## a free-standing (010) film of 2 cation layers cut from polar orthorhombic (Pca21) ZrO2, polar axis c, with 2 × (O replaced by 2 F) on each face per 27 Å² cell
r2SCAN+rVV10 results
remark: not checked against measurements; it may have no barrier to the lower form; only metastable
distance between cation planes 1 and 2, counting inward from the surface (average of top and bottom faces): 2.362 angstrom

## amorphous In-Ga-Zn oxide (In:Ga:Zn = 5:1:3), In atom (bonded to 5 O; 2.69 Å from the defect) at an O vacancy holding one H (charge -1; as H on metal; the missing O was bonded to 3 In and 1 Zn; nearest metals In at 1.6 Å, In at 2.0 Å, Zn at 2.1 Å, In at 2.7 Å and In at 3.4 Å)
DFT (r2SCAN) results
remark: not checked against measurements; a learned potential made the glass; it may ionize in a larger cell; metals trap two of the electrons, and in HSE06 such forms are almost never as stable as charge +1; without the cell's charged background, about 0.2 eV higher per unit of positive charge; with the core hole its sign may differ
initial-state In 1s core-level binding energy shift relative to the In average in the defect-free film: 0.21 eV
initial-state contribution to the In 1s binding energy shift, referenced to the same atom with no defect present: -0.02 eV